First-principles data

Task: estimate the HSE06 result for ZnBe4Te4Se [No. 160].
Answer: cell volume per atom 22.5 Å3/atom

Q: What does r2SCAN+rVV10, from the optical spectrum give for Mg3Pt4In8 [No. 221]?
A: The Drude plasma energy ħω_p is 5.45 eV.

Q: What does r2SCAN+rVV10 give for AlSi4C4N [No. 31]?
A: The r2SCAN BTE mean free path Λ50 at 50% thermal conductivity accumulation at 300 K is 386.5 nm, the mean κ_lat at 300 K with no phonon–isotope scattering (r2SCAN phonon BTE) is 313.16 W m⁻¹ K⁻¹ and the four-phonon scattering fraction for heat-carrying modes at 300 K from the Boltzmann transport equation with r2SCAN is 1.5 %.

Q: What does r2SCAN give for Hf2Co2SnSb [I-42d]?
A: The mass per unit volume is 10.67 g/cm³, the E_hull (compound itself excluded from the hull) is 36 meV per atom, the cohesive energy (E_coh) is 5.17 eV/atom and the density of states at the Fermi level is 1.02 per eV per atom.

Task: estimate the r2SCAN+U result for Ca2AgNi2V3O12 [P21/c].
Answer: magnetization M 0.00 μB per atom

When CoNi (fcc, Fm-3m) is measured, the shear modulus is 69.6 GPa and the Young's modulus is 183.4 GPa (tensile test).
Task: estimate the r2SCAN result for CoNi [No. 51].
Answer: shear modulus G 95 GPa and Young's modulus 250 GPa

Q: What does r2SCAN+rVV10 give for Bi2O5 [No. 15]?
A: The magnetization M is 0.00 μB per atom.

Q: What does PBEsol give for Ti3Pt2CuO [No. 227]?
A: The cell volume per atom is 13.2 Å3/atom.